O3 Pt1 Sr2 (space group Immm, no. 71)
functional: r2SCAN
conduction-band density-of-states effective mass: 3.4 m0
conduction-band effective DOS at room temperature: 1.6e+20 per cm³
energy distance from the lowest conduction band to the next: 2.24 eV
hole eff. mass: 1.6 m0
density-of-states mass md* for holes: 5.1 m0
effective DOS Nv (T = 300 K): 2.9e+20 per cm³

Ca4 Co3 In16 (space group P4/mmm, no. 123)
functional: r2SCAN
Vzz at the Ca nucleus: -0.66 ×10²¹ V/m²
asymmetry parameter η of the Ca EFG tensor: 0.37
magnitude of the Ca quadrupole coupling constant: 0.651 MHz
highest zero-field quadrupole resonance frequency of the Ca nuclei: 0.138 MHz

Cl8 Fe2 Po1 (space group C2/m, no. 12)
functional: HSE06
maximum absolute site-projected moment within Fe spheres: 3.43 Bohr magnetons

La2 Ru1 (space group Pnma, no. 62), 99Ru nuclear gamma resonance (NGR) spectrum
functional: r2SCAN
Ru isomer shift relative to Ru metal: 0.09 mm/s
Ru Mössbauer quadrupole coupling constant e²qQ: -1.46 mm/s
Vzz at the Ru nucleus: -18.8 ×10²¹ V/m²
asymmetry parameter η of the Ru EFG tensor: 0.58

In5AlCl8 (space group F-43m)
functional: r²SCAN+rVV10 shifted to the HSE06 gap
direct absorption onset at α = 10 μm⁻¹: 4.10 eV
direct optical absorption coefficient α at λ = 589 nm: 0.00 per μm
limiting efficiency of a 0.5-micrometre-thick solar cell based on the direct absorption spectrum: 0.0 %

Cl6 Cs3 Sc1 (space group C2/c, no. 15)
functional: r²SCAN+rVV10
⟨q_Bader⟩(Cs): 0.87 e
⟨q_Bader⟩(Sc): 2.03 e
⟨q_Bader⟩(Cl): -0.77 e

Ge2 Mg1 O8 Sr3 (space group P-3m1, no. 164)
functional: r2SCAN
hole effective mass mh* in the (001) plane: 1.5 m0

V6NiAs (space group Pm-3)
functional: r2SCAN
free-carrier plasma frequency: 3.10 eV
root-mean-square Fermi velocity: 2.42 ×10⁵ m/s
ρλ: 13.1 ×10⁻¹⁶ Ω m²
spin polarization of the current: -20 %

K2CeCrSe4 (space group P2/m)
functional: r²SCAN+rVV10
magnetic moment per atom: 0.50 Bohr magnetons per atom

Rh3Bi2As (space group Cmc21)
functional: r2SCAN
DOS at the Fermi level: 0.51 per eV per atom

LiMgAs (space group F-43m)
functional: r2SCAN
As 4s PDOS per atom integrated over occupied states: 1.7
centroid of the occupied As 4s PDOS (E_VBM = 0): -9.93 eV
As 4p PDOS per atom integrated over occupied states: 5.0
centroid of the occupied As 4p PDOS (E_VBM = 0): -1.78 eV

MgRhIr2B (space group P4/mmm)
functional: r2SCAN
R at λ = 450 nm: 55 %
R at λ = 550 nm: 56 %
R at λ = 633 nm: 53 %
R at λ = 650 nm: 53 %

Cu1 Fe1 Ir1 Zn1 (space group I-4m2, no. 119)
functional: r2SCAN
remark: elastically unstable
crystallographic density Dx: 12.1 g/cm^3

Ba1 Co1 Sn1 (space group P4/nmm, no. 129)
functional: r²SCAN+rVV10
magnitude of the Co quadrupole coupling constant: 16.9 MHz
highest zero-field quadrupole resonance frequency of the Co nuclei: 3.62 MHz
Vzz at the Sn nucleus: 2.58 ×10²¹ V/m²
asymmetry parameter η of the Sn EFG tensor: 0.59

I4 Li1 Te1 (space group Cccm, no. 66)
functional: r²SCAN+rVV10
Te 5s PDOS per atom integrated over occupied states: 1.9
barycentre of the filled part of the Te 5s band referenced to the Fermi energy: -11.82 eV
Te 5p PDOS per atom integrated over occupied states: 3.5
I 5p PDOS per atom integrated over occupied states: 5.3
barycentre of the filled part of the I 5p band referenced to the Fermi energy: -2.10 eV

Ba1 P2 Sn1 (space group I-42d, no. 122), 119Sn nuclear gamma resonance (NGR) spectrum
functional: r²SCAN+rVV10
tin isomer shift referenced to SnO2 or CaSnO3: 1.55 mm/s
quadrupolar splitting for Sn: -0.84 mm/s
Vzz at the Sn nucleus: 10.2 ×10²¹ V/m²
asymmetry parameter η of the Sn EFG tensor: 0.00

NiInTiS3 (space group P21/m)
functional: r2SCAN
DOS at the Fermi level: 0.46 per eV per atom

spinel ZnGa2O4
functional: HSE06
computed smallest valence-to-conduction band separation at the same k-point: 4.61 eV
computed band gap in the presence of spin-orbit coupling: 4.39 eV

Pb2SbI (space group R-3m)
functional: HSE06
computed bandgap: 0.16 eV

Cu1 Ir1 Zr1 (space group Cmcm, no. 63)
functional: r2SCAN
Vzz at the Zr nucleus: 5.84 ×10²¹ V/m²
asymmetry parameter η of the Zr EFG tensor: 0.22
magnitude of the Zr quadrupole coupling constant: 24.9 MHz
highest zero-field quadrupole resonance frequency of the Zr nuclei: 7.39 MHz
Vzz at the Cu nucleus: 4.60 ×10²¹ V/m²
asymmetry parameter η of the Cu EFG tensor: 0.11

CaAg4Au4 (space group I4/mmm)
functional: r2SCAN
CIE 1976 lightness: 89
redness (a*): -2
CIE b*: 10
CIE 1976 a,b chroma: 11

Hg3 Mn1 Te4 (space group P-43m, no. 215)
functional: r²SCAN+rVV10
Te 5p PDOS per atom integrated over occupied states: 4.9
centroid of the occupied Te 5p PDOS (E_VBM = 0): -2.37 eV

double perovskite La2MgRhO6
functional: r2SCAN
Curie temperature TC: 35 K
TMF: 45 K
Weiss temperature θW: 45 K
width of the magnon spectrum: 36 meV
spin wave stiffness D: 110 meV Å²
exchange stiffness A: 0.36 pJ/m

Cr1 O24 P6 Sb2 Ti3 (space group P1, no. 1)
functional: r²SCAN+U
energy above the convex hull: 89 meV atom⁻¹
crystallographic density Dx: 3.57 g/cm^3
formation energy with SOC: -2.487 eV/atom